We ran r2SCAN+rVV10 with HSE06 band edges on I-42m Cu2ZnSiTe4(103) on Pnma SnSe(100) and found that its valence band discontinuity ΔEv (positive if higher in Cu2ZnSiTe4) is 0.212 eV and its conduction band discontinuity ΔEc (positive if higher in Cu2ZnSiTe4) is 0.108 eV.

When Pca21 CoAsS(010) on F-43m AlP(100) is calculated with r2SCAN+rVV10, the work per unit area to separate the interface into two free surfaces is 1.39 J/m², the minimum interfacial distance is 2.32 Å and the interfacial dipole is 0.208 eV.

We ran r2SCAN+rVV10 with HSE06 band edges on P63/mmc Ta2AlC(0001) on Fddd Ag2SeO4(001) (remark: this method failed a lab check: a barrier's change between two metals on one substrate) and found that its electron barrier height is 0.310 eV and its hole barrier height is 1.72 eV.

When a Pm-3m lanthanum hexaboride (111)/P3_121 gallium arsenate (0001) junction is calculated with r2SCAN+rVV10 (remark: this method failed a lab check: work of separation), the work per unit area to separate the interface into two free surfaces is 1.39 J/m².

When a R3m zirconium dichloride (0001)/P-3m1 zirconium diselenide (0001) stack is calculated with r2SCAN+rVV10 with HSE06 band edges, the valence band discontinuity ΔEv (positive if higher in ZrCl2) is 0.514 eV and the conduction band discontinuity ΔEc (positive if higher in ZrCl2) is 1.04 eV.

We ran r2SCAN+rVV10 with HSE06 band edges on a Cmcm nickel monoboride (110)/R-3m LaCuO2(01-12) stack (remark: this method failed a lab check: a barrier's change between two metals on one substrate) and found that its electron barrier height is 1.88 eV and its hole barrier height is 1.93 eV.

We ran r2SCAN+rVV10 on a R-3m antimony(01-15)/Pnma SrCaSi(001) junction, fit 2 and found that its minimum interfacial distance is 2.57 Å and its interfacial dipole is 1.83 eV.

We ran r2SCAN+rVV10 with HSE06 band edges on a F-43m gallium arsenide (110)/Fm-3m lithium antimonide (110) stack and found that its valence band discontinuity ΔEv (positive if higher in GaAs) is -0.184 eV and its conduction band discontinuity ΔEc (positive if higher in GaAs) is 0.0939 eV.

When orthorhombic BiTaO4 is calculated with r²SCAN, the heat of formation is -2.43 eV per atom.

We ran r2SCAN+rVV10 with HSE06 band edges on a F-43m cadmium telluride (110)/P6_3/mmc lithium peroxide (10-12) stack and found that its valence band discontinuity ΔEv (positive if higher in CdTe) is 1.48 eV and its conduction band discontinuity ΔEc (positive if higher in CdTe) is -1.59 eV.

We ran r2SCAN+rVV10 on Fm-3m BaO(100) on P4/nmm CaHBr(001) and found that its work per unit area to separate the interface into two free surfaces is 0.271 J/m², its minimum interfacial distance is 3.59 Å and its interfacial dipole is -0.00250 eV.

We ran r2SCAN+rVV10 with HSE06 band edges on the nickel disilicide (110)/1L-HfS2 contact (remark: this method failed a lab check: a barrier's change between two contacts, against spectra) and found that its electron barrier height is 0.339 eV and its hole barrier height is 1.71 eV.